DFT-r2SCAN gives a strontium dopant on a hafnium site neighboring an oxygen monovacancy in m-HfO2 (O site in a shell of 3 Hf, mean radius 2.08 Å, charge states +2 and +1 with net moments of 0 μB and 1 μB respectively, the +1 state being metastable) (remark: one charge is never the lowest (negative U); the host also self-traps holes; such energies were too low in their lab check) a vertical optical emission energy, defect to valence band, charge +1 before capture of 1.82 eV and an E_opt (vertical), hole photoionization to the valence band from charge +2 of 4.12 eV.
DFT-r2SCAN gives P on C's site next to interstitial C in 4H-SiC (P63mc) (on the quasi-cubic site of C, net spin 1 μB at charge +2 and 0 μB at charge +1, in a metastable form at charge +1) (remark: the pair isn't bound at some charges; such energies were too low in their lab check) a photon energy of vertical emission on electron capture at charge +2, if radiative of 1.28 eV, a vertical absorption energy for exciting an electron from the defect at charge +1 to the conduction band of 2.33 eV, a vertical optical emission energy, defect to valence band, charge +1 before capture of 0.28 eV and an E_opt (vertical), hole photoionization to the valence band from charge +2 of 1.32 eV.
DD-r²SCAN predicts that a fluorine dopant on an oxygen site neighboring an oxygen monovacancy in α-Al2O3 (R-3c) (total magnetic moment 0 μB for q = +3 and 1 μB for q = +2, metastable configuration at q = +2) (remark: the pair isn't bound at some charges; such values missed their lab check) has a photon energy of vertical emission on electron capture at charge +3, if radiative of 3.61 eV, a vertical absorption energy for exciting an electron from the defect at charge +2 to the conduction band of 7.18 eV, a vertical optical emission energy, defect to valence band, charge +2 before capture of 2.97 eV and an E_opt (vertical), hole photoionization to the valence band from charge +3 of 6.54 eV.
DD-r²SCAN predicts that a magnesium dopant on an aluminum site neighboring an aluminum monovacancy in wurtzite AlN (net magnetization 3 μB (q = -1), 2 μB (q = -2)) (remark: the spin is unsure; the pair isn't bound at some charges; such values missed their lab check) has a photon energy of vertical emission on electron capture at charge -1, if radiative of 3.09 eV, a vertical absorption energy for exciting an electron from the defect at charge -2 to the conduction band of 4.53 eV, a vertical optical emission energy, defect to valence band, charge -2 before capture of 2.12 eV and an E_opt (vertical), hole photoionization to the valence band from charge -1 of 3.56 eV.
HISS gives Au on Si's site in zinc-blende SiGe (F-43m) (an ordered alloy, net spin 0 μB at charge -1 and 1 μB at charge -2) (remark: the spin is unsure; the same atoms are lower as another defect; such values missed their lab check) a photon energy of vertical emission on electron capture at charge -1, if radiative of 0.12 eV, a vertical absorption energy for exciting an electron from the defect at charge -2 to the conduction band of 0.35 eV, a vertical optical emission energy, defect to valence band, charge -2 before capture of 1.00 eV and an E_opt (vertical), hole photoionization to the valence band from charge -1 of 1.23 eV.
DD-r²SCAN predicts that a silver dopant on a zinc site in zincblende ZnSe (net magnetization 1 μB (q = 0), 0 μB (q = -1)) (remark: such values missed their lab check) has a photon energy of vertical emission on electron capture at charge 0, if radiative of 2.10 eV, a vertical absorption energy for exciting an electron from the defect at charge -1 to the conduction band of 2.42 eV, a vertical optical emission energy, defect to valence band, charge -1 before capture of 0.39 eV and an E_opt (vertical), hole photoionization to the valence band from charge 0 of 0.71 eV.
HISS gives interstitial ruthenium in Si-I (net magnetization 1 μB (q = +1), 2 μB (q = 0)) (remark: such values missed their lab check) a photon energy of vertical emission on electron capture at charge +1, if radiative of 1.19 eV, a vertical absorption energy for exciting an electron from the defect at charge 0 to the conduction band of 1.26 eV, a vertical optical emission energy, defect to valence band, charge 0 before capture of 0.16 eV and an E_opt (vertical), hole photoionization to the valence band from charge +1 of 0.23 eV.
DFT-HSE06 predicts that a chlorine dopant on an oxygen site in cuprite (Cu2O) (total magnetic moment 1 μB for q = 0 and 0 μB for q = -1, metastable configuration at q = -1) (remark: it has rearranged away from the named sites; one charge is never the lowest (negative U); such energies were too low in their lab check) has a photon energy of vertical emission on electron capture at charge 0, if radiative of 0.34 eV, a vertical absorption energy for exciting an electron from the defect at charge -1 to the conduction band of 0.84 eV, a vertical optical emission energy, defect to valence band, charge -1 before capture of 1.20 eV and an E_opt (vertical), hole photoionization to the valence band from charge 0 of 1.70 eV.